Relaxed structures from a DFT study of randomly placed Si vacancies in LaSi2 (I41/amd); 6.2 per 100 lattice sites, or 9% of the Si sites

They can include metastable forms, forms that only their symmetry keeps from distorting, and reference structures, such as a clean host or a free molecule. Many lattices were held, and may come from another functional. Learned potentials proposed many of the starting structures, and made any amorphous part.

A periodic cell (64 La and 116 Si atoms), relaxed in PBEsol with the lattice free:
180
Lattice="10.4662 -6.3164 6.9948 -8.4014 -0.0011 14.0334 -6.2735 -14.7317 -6.9984" pbc="T T T"
Si -6.237 -14.728 -5.871
La -4.145 -14.752 -3.484
La -8.348 -14.741 -3.473
La -4.152 -10.568 -3.489
Si -2.086 -16.877 -2.404
Si -2.084 -12.659 -2.324
Si -6.23 -12.644 -2.325
Si -2.142 -8.379 -2.338
Si -4.231 -8.405 -1.157
Si -0.04 -8.406 -1.199
Si -4.116 -16.904 -1.137
Si -0.046 -16.944 -1.148
Si -4.155 -12.677 -1.142
Si 0.001 -12.627 -1.148
La 2.128 -18.961 0.02
La -6.253 -14.77 -0.004
La -2.059 -14.781 0.029
La 2.124 -14.754 0.004
La -6.234 -10.533 0.012
La -2.123 -10.524 0
La 2.047 -10.525 -0.006
La -2.154 -6.262 -0.004
Si -4.177 -16.948 1.24
Si 0.016 -16.896 1.218
Si 4.266 -16.802 1.174
Si -8.353 -12.655 1.192
Si -4.173 -12.595 1.225
Si -0.004 -12.649 1.205
Si -4.184 -8.402 1.166
Si 0.003 -8.394 1.163
Si -0.007 -4.173 1.174
Si 4.234 -18.945 2.298
Si -8.328 -14.764 2.342
Si -4.173 -14.768 2.296
Si -8.293 -10.515 2.331
Si -0.076 -10.518 2.321
Si 4.153 -10.43 2.265
Si -0.12 -6.289 2.337
Si 4.166 -6.347 2.27
Si 0.07 -2.083 2.338
Si -0.051 -19.015 2.377
Si 0.072 -14.767 2.356
La -6.269 -16.862 3.548
La 2.126 -16.874 3.515
La -6.263 -12.652 3.511
La -2.093 -12.669 3.541
La -10.45 -12.637 3.49
La 2.076 -12.6 3.523
La 6.248 -12.565 3.511
La -6.25 -8.405 3.5
La -2.15 -8.42 3.484
La 2.068 -8.383 3.467
La 6.236 -8.38 3.48
La 2.069 -4.26 3.503
La -2.118 -4.174 3.516
La -2.089 -16.826 3.557
Si 4.22 -14.738 4.569
Si -4.209 -10.522 4.614
Si 4.172 -10.523 4.636
Si -4.195 -6.32 4.611
Si 4.15 -6.273 4.618
Si -0.005 -18.936 4.74
Si -12.462 -14.743 4.714
Si -8.438 -14.75 4.707
Si -4.21 -14.741 4.677
Si 0.015 -14.743 4.725
Si -8.397 -10.508 4.693
Si -0.038 -10.502 4.682
Si 0.028 -6.325 4.708
Si -4.196 -2.1 4.688
Si 0.029 -2.144 4.706
Si 2.125 -18.953 5.833
Si -6.322 -14.744 5.846
Si 2.18 -14.734 5.835
Si -6.274 -10.511 5.824
Si -2.157 -10.52 5.832
Si 2.091 -10.434 5.803
Si 6.251 -10.377 5.834
Si -2.126 -6.31 5.818
Si -2.07 -2.128 5.846
Si -2.156 -18.944 5.862
Si -2.103 -14.744 5.866
Si -10.47 -10.554 5.917
Si -6.241 -6.319 5.857
La 4.178 -8.326 6.945
La -8.416 -16.85 7.035
La -4.232 -16.85 7.045
La 0.018 -16.84 7.036
La -12.547 -12.659 7.001
La -8.407 -12.66 7.019
La -4.219 -12.622 7.029
La 0.016 -12.603 7.015
La 4.218 -12.59 6.998
La -8.443 -8.377 7.025
La -0.004 -8.415 7.002
La 8.414 -8.383 7.006
La 0.016 -4.255 7.028
La 4.163 -4.269 7.034
La -4.175 -4.215 7.035
La -4.183 -0.017 7.032
La -4.216 -8.421 7.051
Si 6.283 -6.304 8.095
Si -2.087 -18.974 8.211
Si -10.468 -14.733 8.22
Si -6.319 -14.745 8.209
Si -2.104 -14.704 8.213
Si 2.104 -14.693 8.19
Si -6.412 -10.529 8.183
Si 2.139 -10.47 8.163
Si 6.261 -10.514 8.206
Si -2.085 -10.449 8.19
Si -2.075 -6.382 8.185
Si -6.325 -6.301 8.204
Si 2.078 -6.326 8.199
Si -6.282 -2.117 8.199
Si -2.068 -2.144 8.201
Si -2.102 -16.839 9.327
Si -10.49 -12.651 9.321
Si -6.328 -12.628 9.349
Si -2.099 -12.573 9.327
Si 2.161 -12.565 9.336
Si -10.585 -8.443 9.329
Si -6.357 -8.409 9.348
Si 2.153 -8.365 9.328
Si 6.266 -8.366 9.306
Si -6.377 -16.86 9.371
Si -2.032 -4.267 9.352
Si -6.278 -4.215 9.359
Si -2.073 -8.423 9.463
La -4.206 -18.945 10.496
La -4.212 -14.72 10.528
La 0.012 -14.695 10.511
La -8.459 -10.519 10.523
La -4.255 -10.496 10.488
La 0.061 -10.53 10.461
La 4.208 -10.501 10.526
La 0.048 -6.371 10.51
La -8.425 -6.29 10.524
La -4.222 -6.329 10.507
La -4.17 -2.133 10.511
La -8.411 -14.745 10.581
La 4.174 -6.332 10.555
Si 2.073 -4.226 11.625
Si -6.308 -16.851 11.732
Si -2.061 -16.83 11.678
Si -6.328 -12.632 11.708
Si 2.119 -12.622 11.714
Si -2.131 -12.541 11.692
Si 2.019 -8.463 11.709
Si -6.287 -8.42 11.709
Si -2.097 -4.284 11.723
Si -6.299 -4.204 11.711
Si -4.178 -16.877 12.837
Si 4.151 -8.429 12.83
Si -4.236 -12.575 12.877
Si -0.022 -12.536 12.856
Si -4.276 -8.412 12.885
Si 0.015 -4.304 12.873
Si -8.4 -4.194 12.851
Si -4.206 -4.194 12.886
La -2.135 -14.672 13.967
La -2.196 -10.504 14.029
La 2.078 -10.522 14.046
La -6.347 -6.294 14.02
La -2.196 -6.333 14.037
La 2.085 -6.34 14.028
La -6.277 -2.089 14.031
Si -0.109 -8.425 15.088
Si -0.077 -12.59 15.227
Si -0.084 -4.259 15.227
Si -4.222 -12.656 15.253
Si -4.218 -4.166 15.262
Si -0.076 -10.463 16.357
Si -0.029 -6.382 16.356
Si 4.158 -6.343 16.353
La 2.065 -8.432 17.515
La -2.138 -4.269 17.547
Si -0.055 -10.506 18.709
Si -0.096 -6.304 18.725
Si 2.101 -6.31 19.777

A periodic cell (64 La and 116 Si atoms), relaxed in PBEsol with the lattice free:
180
Lattice="4.2109 4.2038 -14.017 -2.1057 -14.6578 -6.9918 -14.7167 2.0964 -7.0037" pbc="T T T"
Si -12.579 -8.374 -26.841
La -10.533 -4.138 -24.551
La -10.503 -8.355 -24.492
La -6.295 -8.314 -24.492
Si -12.594 -6.255 -23.351
Si -8.402 -6.178 -23.339
Si -10.494 -6.234 -22.18
Si -6.308 -6.199 -22.168
Si -10.486 2.072 -22.203
Si -10.568 -2.067 -22.14
Si -6.342 -1.998 -22.063
La -12.617 -8.356 -21.016
La -8.414 -8.323 -21.011
La -4.209 -8.315 -21.018
La 0.011 -8.332 -21.022
La -12.604 -4.192 -21.029
La -8.409 -4.113 -21.038
La -4.232 -4.077 -21.039
La -8.442 -0.024 -20.983
Si -2.107 -10.441 -19.853
Si -6.242 2.09 -19.871
Si -14.742 -10.471 -19.795
Si -10.522 -10.457 -19.812
Si -6.314 -10.437 -19.841
Si -10.491 -6.217 -19.817
Si -6.307 -6.191 -19.814
Si -2.123 -6.13 -19.805
Si -2.156 -2.093 -19.791
Si -10.502 2.05 -19.836
Si -10.524 -8.335 -18.679
Si -6.305 -8.322 -18.699
Si -2.095 -8.314 -18.731
Si 2.114 -8.344 -18.706
Si -10.486 -4.08 -18.7
Si -6.266 -4.051 -18.694
Si -10.549 -0.1 -18.702
Si -6.297 -0.011 -18.671
Si -2.105 0.106 -18.736
Si -10.51 4.168 -18.696
Si -6.281 4.16 -18.667
La -12.633 -10.481 -17.476
La -8.409 -10.477 -17.507
La -4.2 -10.459 -17.529
La 0.009 -10.468 -17.52
La -12.602 -6.276 -17.527
La -8.406 -6.262 -17.507
La -4.199 -6.276 -17.517
La 0.004 -6.292 -17.543
La -12.589 -2.112 -17.523
La -8.393 -2.066 -17.499
La -4.206 -2.053 -17.473
La -0.016 -2.063 -17.496
La -8.408 2.102 -17.483
La -4.174 2.118 -17.469
Si -2.079 -8.364 -16.371
Si -2.066 -4.17 -16.446
Si -2.065 -0.013 -16.356
Si -10.523 -8.374 -16.327
Si -6.295 -8.364 -16.347
Si -14.752 -8.31 -16.319
Si -10.545 -4.185 -16.327
Si -6.268 -4.197 -16.327
Si 2.135 -4.175 -16.307
Si -10.616 0.026 -16.326
Si -6.309 0.037 -16.304
Si 2.106 -0.022 -16.35
Si -10.541 4.184 -16.335
Si -6.302 4.211 -16.309
Si -2.046 4.248 -16.342
Si -12.636 -8.374 -15.194
Si -8.413 -8.386 -15.21
Si -4.19 -8.38 -15.224
Si 0.031 -8.367 -15.216
Si -12.7 -4.162 -15.221
Si -4.126 -4.166 -15.203
Si -0.022 -4.204 -15.195
Si -8.415 -4.14 -15.21
Si -8.463 0 -15.204
Si -4.176 0.009 -15.187
Si 0.02 0.038 -15.178
Si -8.438 4.193 -15.179
Si -4.169 4.217 -15.203
Si 0.077 4.221 -15.214
Si -12.67 0 -15.085
La -14.71 -10.457 -13.997
La -10.516 -10.487 -14.015
La -6.31 -10.468 -14.031
La -2.1 -10.458 -14.027
La -10.517 -6.283 -14.035
La -6.303 -6.28 -14.037
La -2.083 -6.29 -14.044
La -14.739 -6.243 -14.002
La -10.536 -2.107 -14.004
La -6.288 -2.095 -14.013
La -2.057 -2.101 -14.001
La 2.086 -2.076 -14.008
La -10.547 2.113 -13.975
La -6.314 2.107 -13.972
La -2.088 2.122 -14.02
La 2.123 2.103 -14.016
Si -8.418 -8.327 -12.855
Si -4.21 -8.326 -12.864
Si -0.001 -8.335 -12.863
Si -8.413 -4.249 -12.852
Si -12.612 -12.573 -12.791
Si -8.403 -12.562 -12.807
Si -4.205 -12.587 -12.789
Si -12.613 -8.305 -12.841
Si -4.179 -4.269 -12.847
Si -12.586 -4.21 -12.833
Si 0.065 -4.184 -12.824
Si 0.01 -0.064 -12.814
Si -8.479 -0.03 -12.834
Si -4.18 -0.023 -12.83
Si -12.606 -10.43 -11.687
Si -8.41 -10.416 -11.674
Si -4.208 -10.427 -11.701
Si -0.012 -10.435 -11.679
Si -8.395 -2.156 -11.689
Si -4.114 -2.165 -11.691
Si -12.64 -2.078 -11.691
Si -12.681 2.021 -11.685
Si -8.429 2.082 -11.673
Si -4.186 2.1 -11.7
Si 0.011 2.084 -11.713
Si -12.609 -6.269 -11.601
Si -8.411 -6.287 -11.617
Si -4.186 -6.307 -11.602
Si 0.019 -6.293 -11.636
La -6.3 -12.493 -10.491
La -2.116 -12.506 -10.467
La -10.516 -8.292 -10.49
La -6.313 -8.313 -10.495
La -2.098 -8.337 -10.51
La -10.5 -4.261 -10.477
La -2.06 -4.272 -10.513
La -14.736 -4.227 -10.517
La -6.276 -4.229 -10.531
La -10.537 -0.057 -10.495
La -6.291 -0.034 -10.539
La -2.083 -0.014 -10.506
La 2.092 0.016 -10.503
Si 0.023 -2.172 -9.43
Si -8.404 -10.367 -9.306
Si -4.231 -10.359 -9.323
Si -12.555 -2.218 -9.303
Si -8.398 -2.158 -9.322
Si -4.198 -2.175 -9.325
Si -8.409 2.049 -9.322
Si -12.644 2.085 -9.318
Si -4.18 2.063 -9.343
Si -0.01 2.083 -9.347
Si -2.134 -10.426 -8.173
Si -2.12 -6.272 -8.16
Si -2.045 -2.15 -8.177
Si -10.518 2.001 -8.166
Si -6.289 2.07 -8.184
Si -2.096 2.099 -8.169
Si 2.086 2.092 -8.167
Si -6.321 -10.441 -8.144
Si -6.326 -6.227 -8.131
Si -6.293 -2.122 -8.128
La -4.247 -8.303 -7.001
La -8.422 -4.214 -6.994
La -4.222 -4.231 -6.994
La 0 -4.23 -6.998
La -12.619 -0.047 -6.981
La -8.364 -0.015 -6.99
La -4.182 -0.001 -7.031
La -0.03 0.011 -7.014
Si -2.113 -10.442 -5.832
Si -2.129 -6.262 -5.842
Si -2.103 -2.03 -5.801
Si -2.197 -8.347 -4.665
Si -2.1 -4.183 -4.692
Si -6.238 -0.046 -4.691
La -4.193 -2.106 -3.487
La -0.005 -2.146 -3.477
Si -2.089 0.003 -2.441
Si -0.045 -0.003 -1.185

A periodic cell (64 La and 116 Si atoms), relaxed in PBEsol with the lattice free:
180
Lattice="4.2027 -4.2201 13.9889 2.1032 14.6858 6.9673 -14.7116 -2.1119 6.9947" pbc="T T T"
Si -0.001 -0.006 1.183
Si 0.041 2.112 2.315
La -2.087 0.026 3.47
La -2.092 4.18 3.482
Si -4.19 2.1 4.624
Si -0.055 2.114 4.676
Si -0.099 6.27 4.707
La -4.246 0.058 6.946
La -8.37 0.017 6.997
La 0.026 0.011 6.975
La -4.285 4.112 6.98
La -8.355 4.176 7.004
La 0.011 4.174 7.007
La 0.008 8.356 7.01
La -0.007 12.56 6.972
Si 2.128 -2.054 8.148
Si -6.31 2.119 8.12
Si -2.116 2.073 8.066
Si 2.081 2.105 8.11
Si -2.139 6.211 8.06
Si 2.095 6.223 8.149
Si -10.472 -2.08 8.15
Si -6.284 -2.016 8.173
Si -2.106 -2.007 8.156
Si -10.469 2.102 8.151
Si -6.294 6.201 8.19
Si -2.118 10.449 8.174
Si 2.102 10.426 8.162
Si -10.461 0.016 9.304
Si 2.114 0.033 9.322
Si -2.209 4.135 9.303
Si -10.405 4.194 9.324
Si -2.129 8.287 9.293
Si 2.1 8.317 9.32
Si -6.307 8.361 9.278
Si -2.116 12.586 9.275
Si 2.106 12.557 9.273
Si -2.159 0.043 9.388
Si 2.073 4.153 9.352
La -4.232 10.496 10.45
La -12.582 -2.114 10.453
La -8.378 -2.08 10.46
La -4.222 -2.093 10.45
La 0.039 -2.1 10.456
La -8.331 2.044 10.486
La -4.299 2.02 10.464
La -12.578 2.098 10.459
La 0.004 2.078 10.496
La -0.025 6.248 10.513
La -12.58 6.261 10.482
La -8.377 6.27 10.531
La -4.211 6.272 10.521
La -8.402 10.427 10.525
La -0.006 10.476 10.475
Si -6.286 4.151 11.574
Si -6.307 8.369 11.64
Si -6.342 12.59 11.645
Si -2.114 12.613 11.625
Si 2.134 12.59 11.621
Si -10.425 -0.001 11.663
Si -6.295 -0.04 11.686
Si 2.089 -0.012 11.693
Si -10.473 4.148 11.676
Si -2.16 4.095 11.679
Si 2.125 4.178 11.726
Si -10.476 8.303 11.656
Si -2.135 8.372 11.652
Si 2.126 8.37 11.673
Si -12.598 -0.008 12.725
Si -4.208 -0.087 12.772
Si -0.066 -0.038 12.781
Si -8.33 4.099 12.83
Si -4.271 4.102 12.846
Si -12.626 4.163 12.772
Si -0.02 4.167 12.834
Si -12.586 8.344 12.802
Si -8.39 8.355 12.814
Si -4.222 8.414 12.811
Si -0.005 8.38 12.793
Si -8.47 12.598 12.771
Si -4.223 12.629 12.777
Si 0.008 12.66 12.764
La -6.307 10.494 13.935
La -2.097 10.515 13.933
La 2.144 10.505 13.948
La -10.531 -2.085 13.959
La -6.33 -2.087 13.986
La -2.103 -2.099 13.985
La 2.117 -2.129 13.979
La -6.295 2.029 14.009
La -2.125 2.022 13.967
La -10.539 2.068 13.991
La 2.099 2.079 14.019
La -10.487 6.22 14.015
La -6.29 6.255 13.98
La -2.122 6.263 13.969
La 2.095 6.289 14.017
La -10.501 10.452 13.971
Si -4.23 -4.185 15.047
Si -0.009 -4.202 15.137
Si -8.42 0.013 15.062
Si 0.02 -0.038 15.149
Si -0.009 8.418 15.148
Si 4.29 8.378 15.148
Si -8.437 -4.237 15.17
Si -4.223 -0.066 15.163
Si 4.203 0.005 15.185
Si -8.397 4.057 15.193
Si -4.209 4.216 15.208
Si -0.031 4.155 15.182
Si 4.181 4.171 15.163
Si -8.387 8.345 15.162
Si -4.188 8.324 15.174
Si -8.38 10.487 16.247
Si -4.223 10.504 16.239
Si -4.249 -2.164 16.331
Si -8.426 -2.067 16.263
Si -0.011 -2.113 16.302
Si -0.067 2.045 16.325
Si -4.196 2.054 16.311
Si 4.235 2.097 16.34
Si -8.338 6.209 16.297
Si -0.081 6.289 16.304
Si 4.214 6.258 16.311
Si 0.031 10.547 16.262
Si 4.277 10.509 16.273
Si -8.409 2.003 16.438
La 2.113 8.367 17.447
La -10.509 -4.192 17.496
La -6.349 -4.196 17.484
La -2.121 -4.197 17.464
La -2.116 -0.057 17.477
La -10.539 -0.027 17.491
La -6.301 -0.031 17.505
La -10.516 4.149 17.487
La -6.273 4.138 17.506
La -2.129 4.172 17.495
La 2.064 4.165 17.478
La -10.477 8.345 17.457
La -6.298 8.407 17.466
La -2.104 8.434 17.456
Si -4.26 6.3 18.54
Si -8.412 -2.056 18.641
Si 4.225 10.446 18.639
Si -8.363 10.489 18.594
Si -4.122 10.498 18.62
Si -0.1 10.536 18.63
Si -4.128 -2.14 18.696
Si -4.208 2.05 18.671
Si 0.071 2.056 18.691
Si -8.305 6.206 18.668
Si 4.202 6.235 18.668
Si -0.057 6.289 18.665
Si -10.466 10.476 19.748
Si 2.077 10.476 19.744
Si -10.512 -2.115 19.832
Si -6.278 -2.123 19.791
Si -2.083 2.044 19.804
Si -10.407 2.073 19.8
Si -6.358 2.067 19.804
Si 2.073 6.218 19.797
Si -10.448 6.262 19.781
Si -2.208 6.357 19.78
Si -6.27 10.602 19.76
Si -6.25 6.306 19.92
La -8.401 8.429 20.9
La -4.245 8.443 20.927
La -8.396 -4.212 20.954
La -8.371 -0.017 21.002
La -8.383 4.144 21
La -4.185 4.168 20.97
La -0.044 4.175 20.967
La -0.012 8.375 20.966
Si -6.232 2.092 22.167
Si -2.166 6.288 22.151
Si -6.281 4.232 23.279
Si -2.189 8.439 23.276
La -8.414 6.194 24.522
Si -6.314 8.322 25.516
Si -8.354 8.351 26.783
